First-principles data

BEEF-vdW (Quantum ESPRESSO) predicts that O-covered Y(0001) has an O chemisorption energy at 1/4 ML of -6.09 eV, a work function at 1/4 ML relative to the clean surface of 0.17 eV and a wavenumber of the perpendicular mode of adsorbed O at 1/4 ML of 184 cm-1.

r²SCAN (our DFT code, on a learned potential's structure) gives the vacancy-containing Ir Σ9(221) GB (host atom missing from the site with large free volume) a specific grain boundary resistance of 0.7167 fΩ m².

PET-MAD (a learned potential) gives a Ru (101̄4) GB with C and S co-segregated to interstice 2 and the compressed substitutional site respectively a segregation energy per defect of -1.15 eV, a GB energy of 0.219 J/m^2 and a GB expansion e_GB of 0.631 Å.

PET-MAD (a learned potential) predicts that oxygen on a monolayer of Ni on Zn on Cu(111) at +2% strain has an O chemisorption energy at 1/4 ML of -3.72 eV, an adsorption energy E_ads of the O added between 1/4 and 1/2 ML of -2.86 eV, a differential E_ad of O (θ from 1/2 to 1 ML) of -1.25 eV and a wavenumber of the perpendicular mode of adsorbed O at 1/4 ML of 501 cm-1.

PET-MAD (a learned potential) gives Sb hopping along Si²⁺-Si³⁺-O at a Si(001)/SiO2 interface, model B (entry 15: Si-Si 2.32 Å, Si-O-Si 138°) at -1.2% strain a final-state energy relative to the initial state of the hop of -1.28 eV and an activation barrier E_a for the diffusion jump of 0.255 eV.

PET-MAD (a learned potential) predicts that a Σ3 twist (110) grain boundary in Mo with S in hole 3 and S for its tight atom has a segregation energy per defect of -0.546 eV and a GB expansion e_GB of 0.969 Å.

PET-MAD (a learned potential) predicts that a (10-11) grain boundary in Ru with C in hole 1 and O in hole 3, in a 2-fold cell has a segregation energy per defect of -0.0719 eV, a GB energy of 0.311 J/m^2 and a GB expansion e_GB of 0.673 Å.

r²SCAN (VASP, relaxed, spin orbit: False) gives In for Si in plane 2 (site 1, with 4 Si as neighbours) at a contact of amorphous Ti0.50Si0.50 on Si, sample 1 an E_seg relative to the bulk of -1.07 eV, an electron SBH shift of 0.247 eV and a change in volume relative to the undoped structure of 4.52 Å^3.